1. Si (elemental silicon), interstitial As, charge 0, spin 1/2, about Cs symmetry, nucleus: As with 3 Si at 2.27 to 2.71 Å, part of the defect and with the most spin: HSE06 (remark: the isotropic part lacks core polarization; in a test radical the isotropic part was over 25% off the all-electron value) isotropic part of the ⁷⁵As hyperfine interaction 11.0 MHz, axial hyperfine interaction parameter b for ⁷⁵As (where A∥ = a + 2b) 150 MHz
2. AlNb₂C MAX phase (space group P6₃/mmc), (0001)-oriented single crystal, current in the (0001) plane at 90° to [112̄0], completely diffuse boundary scattering at the surfaces: r2SCAN + a Boltzmann size-effect model (remark: not checked against measurements; its bulk resistivity comes from a calculation that missed its lab check) ρ(295 K) of a square wire, w = h = 5 nm 27.9 uOhm cm, ρ(295 K) of a square wire, w = h = 10 nm 19.8 uOhm cm, ρ(295 K) of a square wire, w = h = 20 nm 15.7 uOhm cm
3. gaseous GeH(OMe)3⁻, doublet, anion of: trimethoxygermane: ωB97X-D3(BJ) (remark: the ion is at best metastable) largest ∠O–Ge–O 168 degrees
4. bilayer of a-HfO₂ on top of a-Al₂O₃, O atom (bonded to 4 Hf at 2.11 to 2.60 Å; 5.7 Å into the amorphous HfO2 from the interface) in a stack: HSE06 (remark: one small model of the interface) IAO atomic charge of oxygen in the electronic ground state -0.82 e
5. a single W adatom on Cu(100) with In in a quarter of its top layer: r2SCAN+rVV10 (remark: functionals disagree on its spin; the added element's arrangement is assumed) minimum adatom–Cu distance at the TS of the lowest-barrier hop 2.39 Å, Δz from the clean surface's topmost atom, at the saddle point of the hop with the lowest activation energy 1.51 Å, net Bader charge at the saddle point of the lowest-energy hopping path 0.15 e, absolute value of the Hirshfeld-projected spin moment on the adatom, easiest-hop TS 3.76 μ_B
6. amorphous In-Zn oxide (In:Zn = 1:1), O atom (bonded to 4 In; 2.90 Å from the defect) at interstitial H (charge -1; as H on metal; nearest metals Zn at 1.7 Å, In at 1.9 Å, Zn at 2.5 Å, Zn at 3.2 Å and In at 3.3 Å): LAK on r2SCAN geometries (remark: such values missed their lab check; a learned potential made the glass; usually not the lowest form at this charge) ¹⁷O quadrupole coupling C_Q (eQV_zz/h) 1.95 MHz
7. MoCl* + H* → Mo* + HCl* on Mo(321): harmonic transition-state theory on r2SCAN+rVV10//rev-vdW-DF2 (remark: the same calculation in rev-vdW-DF2 missed its lab check on barriers; probably too high; only an estimate, as no saddle converged) lg(k_f/s⁻¹) at 200 °C, site-normalised, unit coverages -17.4, lg(k_f/s⁻¹) at 300 °C, site-normalised, unit coverages -11.8, lg(k_f/s⁻¹) at 400 °C, site-normalised, unit coverages -7.8
8. Zn-Zr co-doped wurtzite GaN with 8.33% Zn and 8.33% Zr on the cation sites, no applied stress, one SQS realization with cell contents Ga₄₀Zn₄Zr₄N₄₈: HSE06 on r2SCAN+rVV10 geometries (remark: this method missed its lab check) computed bandgap (counting any defect levels) 2.92 eV
9. Nb (columbium) (space group Im3̄m), free-standing [100] nanowire (d = 0.65 nm), 6-atom repeat unit, axial transport at 300 K: PBEsol + non-self-consistent spin-orbit coupling on rescaled r2SCAN geometries (remark: not checked against measurements; functionals differ widely on its moments; its moments gain little, and may vanish with more k-points) G_ball (ΔE_F = -0.2 eV) 7.63 G₀, G_ball (ΔE_F = -0.1 eV) 7.33 G₀, G_ball (ΔE_F = +0.1 eV) 5.64 G₀, G_ball (ΔE_F = +0.2 eV) 7.57 G₀
10. atomic N adsorbed on α-cristobalite SiO2(101) with 4.9 single silanols per nm², coverage 0.61 per nm², reacted: NH (with H from the surface, on O): RPBE-D3//r2SCAN+rVV10 (remark: the same calculation in r2SCAN+rVV10 missed its lab check; other products may be lower) reaction energy for chemisorption from the gas, with reaction at the surface (negative = exothermic) -1.89 eV
11. H at the coincidence interface of Mo(110) with Ru(0001), one solute atom per 1.05 nm², matched at 15:16 surface cells, rotated by 24.7°, Ru strained by 3% and 0.9%: GGA-PBEsol (remark: not checked against measurements; an idealized interface, with no sites tried inside the Ru) solute binding energy at the most stable site relative to an interstitial site in bulk Mo, negative if bound -0.55 eV
12. aqueous cleavage of the Si-O bond of Si(CH2Cl)(OH)2-OSiH3 (a cluster model of a low-k film or a silane's monolayer) by water (helped by H3PO4), extra explicit waters: 3, etchant: 1 M, mechanism: associative: PBE0-D3(BJ)/SMD//B3LYP-D4 (remark: this method missed its lab check) Δ‡G at 25 °C (greatest increase from the reactants or any preceding local minimum) 85.0 kJ/mol, log10 of the per-bond transition state theory rate in s⁻¹ at 25 °C in 1 M etchant -2.1
13. rhombohedral lanthanum aluminium oxide (space group R3̄c), Mg-N pair (Mg_Al–N_O), charge +3, C1 symmetry, local vibrational mode: the 2nd highest of 2 found about its light atoms, mainly a stretch of O-N: PBEsol at r2SCAN's lattice (remark: its lab check passed, but had no case like this; the defect has a further local mode, which wasn't calculated) harmonic frequency ω 971 cm-1
14. free pair of neutral helium and bismuth atoms, zero of energy at infinitely separated atoms, lowest electronic state obtained: scalar-relativistic Hartree-Fock (remark: not checked against measurements; lacks spin-orbit coupling, which matters here) V(r = 1.2 Å) 14.17 eV, V(r = 1.3 Å) 9.957 eV, V(r = 1.4 Å) 7.232 eV, V(r = 1.5 Å) 5.457 eV, V(r = 1.6 Å) 4.293 eV, V(r = 1.8 Å) 3.013 eV
15. InGaZnO₄ in a low-density amorphous state at 5.24 g/cm³, Ga atom (bonded to 4 O at 1.81 to 1.87 Å), no defects, quench #8: LAK on r2SCAN geometries (remark: such values missed their lab check; a learned potential made the glass) ⁷¹Ga quadrupolar coupling constant C_Q 16.5 MHz
16. wurtzite-type Ga₀.₇₅Sc₀.₂₅N with charge-balanced vacancy concentrations of 4.17% on the cation sublattice and 4.17% on the N sublattice, no applied stress, one SQS realization with cell contents Ga₃₄Sc₁₂N₄₆: HSE06 lattice parameter a 3.250 Å, c-axis length 5.228 Å